Calculated properties

Within r2SCAN+rVV10//rev-vdW-DF2, CH₃OH(a) → CH₂OH(a) + H(a) on the Rh(111) surface with a preadsorbed fluorine density of 11.9 atoms/nm² (cell cross-section 1.01 nm^2) (remark: the same calculation in rev-vdW-DF2 missed its lab check on clean surfaces' barriers; the barrier may be too high, as the path starts above the reactants' lowest state; any barrier to entering the layer is left out; only an estimate, as no saddle converged; the slab's lower magnetic state isn't used) is found to have an energy of the transition state relative to the gas-phase reactant of -0.20 eV.

the reaction MoH2(EtCp)2* → MoH2(cyclo[C(CH2CH2)CHCHCHCH])(EtCp)* + H* on Mo(110) precovered with 9.1 O per nm² (cell cross-section 1.75 nm^2) was studied in optB88-vdW//rev-vdW-DF2 (remark: the same calculation in rev-vdW-DF2 missed its lab check on clean surfaces' barriers), where its energy of the transition state relative to the gas-phase reactant equals -2.29 eV and its energy of the transition state less that on the clean surface, both relative to the gas equals 1.51 eV.

Within RPBE//rev-vdW-DF2, the reaction TaH3Cp2* → TaH3(Cp)* + (Cp)* on N-terminated ε-TaN(10-11) (remark: it probably has a faster way to split) is found to have an energy of the transition state relative to the gas-phase reactant of -0.91 eV.

the reaction Ru(Me-amd)2(CO)2* → Ru(Me-amd)2(CO)* + CO* on Ru(0001) precovered with 23.9 B per nm² (1.59 nm² cell, Me-amd: N,N'-dimethylacetamidinate) was studied in rev-vdW-DF2 (remark: this method missed its lab check on clean surfaces' barriers; the barrier may be too high, as the path starts above the reactants' lowest state; the surface itself rearranges; the search may have missed a lower arrangement of the layer), where its energy of the transition state relative to the gas-phase reactant equals 0.01 eV.

the reaction Ru(C6H6)(chd)* → Ru(cyclo[CCHCHCHCHCH])(chd)* + H* on Al-terminated RuAl(100) precovered with 1.9 CH3CH(CH2)CH3 per nm² (1.61 nm² cell, chd: 1,3-cyclohexadiene) was studied in r2SCAN+rVV10//rev-vdW-DF2 (remark: the same calculation in rev-vdW-DF2 missed its lab check on clean surfaces' barriers; the barrier may be too low, as DFT didn't follow the whole path; any barrier to entering the layer is left out), where its energy of the transition state relative to the gas-phase reactant equals -0.10 eV.

SiH₃CH₃* → SiH₂CH₃* + H* on Ta-precovered, Si-terminated TaSi₂(101̄2) (17.7 Ta/nm²) (cell cross-section 1.53 nm^2) was studied in optB88-vdW//rev-vdW-DF2 (remark: the same calculation in rev-vdW-DF2 missed its lab check on clean surfaces' barriers; the layer has a lower arrangement that the search missed; further bonds break past the saddle), where its energy of the transition state relative to the gas-phase reactant equals -2.40 eV and its energy of the transition state less that on the clean surface, both relative to the gas equals -1.81 eV.

the reaction HF* → F* + H* on Si-terminated tetragonal MoSi2(112) precovered with 16.9 F per nm² (1.24 nm² cell) was studied in optB88-vdW//rev-vdW-DF2 (remark: the same calculation in rev-vdW-DF2 missed its lab check on clean surfaces' barriers; the layer has a lower arrangement that the search missed; the barrier may be too high, as the path starts above the reactants' lowest state; the surface itself rearranges; the layer rearranges into a higher form than its reference, and a lower one may exist; may include a further rebuilding of the surface), where its energy of the transition state relative to the gas-phase reactant equals 0.88 eV and its energy of the transition state less that on the clean surface, both relative to the gas equals 0.79 eV.

the reaction H2* → 2 H* on Ni/Si-terminated NiSi(111) precovered with 1.9 (EtCp) per nm² (1.54 nm² cell) was studied in optB88-vdW//rev-vdW-DF2 (remark: the same calculation in rev-vdW-DF2 missed its lab check on clean surfaces' barriers; any barrier to entering the layer is left out), where its energy of the transition state relative to the gas-phase reactant equals 0.22 eV.

Within r2SCAN+rVV10//rev-vdW-DF2, the reaction CuI* → Cu* + I* on Al-terminated θ-CuAl2(001) precovered with 6.8 I per nm² (cell cross-section 1.46 nm^2) (remark: the same calculation in rev-vdW-DF2 missed its lab check on clean surfaces' barriers; the saddle has no imaginary mode on a rigid slab; the surface itself rearranges; the saddle is mainly another motion than the bond's breaking; a reactant or product has no intact minimum) is found to have an energy of the transition state relative to the gas-phase reactant of -2.26 eV and an energy of the transition state less that on the clean surface, both relative to the gas of 1.13 eV.

Within rev-vdW-DF2, the reaction Ir(CH2CHCH2)3* → Ir(CH2CHCH2)2* + CH2CHCH2* on Ir(111) precovered with 3.1 CH2CHCH2 per nm² (1.61 nm² cell) (remark: this method missed its lab check on clean surfaces' barriers; any barrier to entering the layer is left out) is found to have an energy of the transition state relative to the gas-phase reactant of -0.42 eV.

Within optB88-vdW//rev-vdW-DF2, the surface reaction Al(CH₃)Cl₂(ads) → Al(CH₃)Cl(ads) + Cl(ads) on CoAl(110) (Al/Co termination, Al precoverage 13.2 nm⁻²) (cell cross-section 0.91 nm^2) (remark: the same calculation in rev-vdW-DF2 missed its lab check on clean surfaces' barriers; the saddle has no imaginary mode on a rigid slab; a reactant or product has no intact minimum; further bonds break past the saddle) is found to have an energy of the transition state relative to the gas-phase reactant of -1.80 eV.

Si₂Cl₆* → SiCl₂SiCl₃* + Cl* on the Si-terminated NbSi₂(101̄2) surface with 3.9 CH₃O/nm² preadsorbed (cell cross-section 1.53 nm^2) was studied in optB88-vdW//rev-vdW-DF2 (remark: the same calculation in rev-vdW-DF2 missed its lab check on clean surfaces' barriers; the layer rearranges into a higher form than its reference, and a lower one may exist; any barrier to entering the layer is left out), where its energy of the transition state relative to the gas-phase reactant equals -0.42 eV.

the reaction TiI4* → TiI3* + I* on Al-terminated γ-TiAl(110) precovered with 17.5 Al per nm² (cell cross-section 1.37 nm^2) was studied in rev-vdW-DF2 (remark: this method missed its lab check on clean surfaces' barriers; DFT didn't follow the whole path), where its energy of the transition state relative to the gas-phase reactant equals -2.04 eV.

Within optB88-vdW//rev-vdW-DF2, the reaction Pt(CH3)2(CO)2* → Pt(CH3)(CO)2* + CH3* on Si-terminated PtSi(011) (axes b < a < c) precovered with 2.5 H per nm² (cell cross-section 1.58 nm^2) (remark: the same calculation in rev-vdW-DF2 missed its lab check on clean surfaces' barriers) is found to have an energy of the transition state relative to the gas-phase reactant of -1.20 eV and an energy of the transition state less that on the clean surface, both relative to the gas of -0.11 eV.

Within RPBE//rev-vdW-DF2, RhF₆* → RhF₅* + F* on Si-terminated RhSi(011) (MnP type, b < a < c) with 7.6 Cl nm⁻² preadsorbed (cell cross-section 1.58 nm^2) (remark: the layer rearranges into a higher form than its reference, and a lower one may exist; any barrier to entering the layer is left out) is found to have an energy of the transition state relative to the gas-phase reactant of -2.16 eV.

Within rev-vdW-DF2, the reaction SiCl3OH* → SiCl3* + OH* on Si-terminated Mo3Si(110) precovered with 11.8 O per nm² (1.35 nm² cell) (remark: this method missed its lab check on clean surfaces' barriers; the layer has a lower arrangement that the search missed; the surface itself rearranges; only an estimate, as no saddle converged) is found to have an energy of the transition state relative to the gas-phase reactant of 0.98 eV and an energy of the transition state less that on the clean surface, both relative to the gas of 1.29 eV.

the reaction AlCl3* → AlCl2* + Cl* on Al-terminated Al3Ti(110) precovered with 8.6 Br per nm² (1.4 nm² cell) was studied in optB88-vdW//rev-vdW-DF2 (remark: the same calculation in rev-vdW-DF2 missed its lab check on clean surfaces' barriers; the layer has a lower arrangement that the search missed; the surface itself rearranges; the layer rearranges into a higher form than its reference, and a lower one may exist; may include a further rebuilding of the surface; only an estimate, as no saddle converged), where its energy of the transition state relative to the gas-phase reactant equals 0.20 eV.

Within RPBE//rev-vdW-DF2, the reaction SiH4* → SiH3* + H* on Si-terminated CoSi2(111) precovered with 3.4 acac per nm² (1.49 nm² cell, acac: acetylacetonate) (remark: the layer has a lower arrangement that the search missed; the surface itself rearranges; counts from the reactant's rearranged layer; the top may be too high, as its layer is in a higher form than the reactant's) is found to have an energy of the transition state relative to the gas-phase reactant of 2.04 eV.

Within rev-vdW-DF2, the reaction WOF4* → WF4* + O* on Si-terminated tetragonal WSi2(112) precovered with 18.5 W per nm² (1.24 nm² cell) (remark: this method missed its lab check on clean surfaces' barriers; the barrier may be too high, as the path starts above the reactants' lowest state; the surface itself rearranges; the layer is metastable; further bonds break past the saddle) is found to have an energy of the transition state relative to the gas-phase reactant of -4.54 eV.

the reaction Ni(iPr-amd)2* → Ni(iPr-amd)* + iPr-amd* on Al-terminated NiAl(100) (iPr-amd: N,N'-diisopropylacetamidinate) was studied in r2SCAN+rVV10//rev-vdW-DF2 (remark: the same calculation in rev-vdW-DF2 missed its lab check; the path may rise further; only an estimate, as no saddle converged), where its energy of the transition state relative to the gas-phase reactant equals -0.77 eV.

Within rev-vdW-DF2, the reaction Al(C2H5)3* → Al(C2H5)2* + C2H5* on Al/Sc-terminated Al3Sc(111) precovered with 2.5 (MeCp) per nm² (2.03 nm² cell) (remark: this method missed its lab check on clean surfaces' barriers; the layer rearranges into a higher form than its reference, and a lower one may exist; may include a further rebuilding of the surface; any barrier to entering the layer is left out) is found to have an energy of the transition state relative to the gas-phase reactant of 0.21 eV.

Within rev-vdW-DF2, the dissociation of SiI₃N(CH₃)₂* into SiI₂N(CH₃)₂* and I* on the Si-terminated HfSi(210) surface (lattice parameters b < c < a) (remark: this method missed its lab check; it probably has a faster way to split; further bonds break past the saddle) is found to have an energy of the transition state relative to the gas-phase reactant of -2.39 eV.

Within RPBE//rev-vdW-DF2, the reaction SiH₄* → SiH₃* + H* on Ru/Si-terminated CsCl-type RuSi(110) precovered with 8.2 Cl per nm² (cell cross-section 0.97 nm^2) (remark: the layer has a lower arrangement that the search missed; the surface itself rearranges; the layer rearranges into a higher form than its reference, and a lower one may exist; the search may have missed a lower arrangement of the layer; any barrier to entering the layer is left out) is found to have an energy of the transition state relative to the gas-phase reactant of 0.73 eV.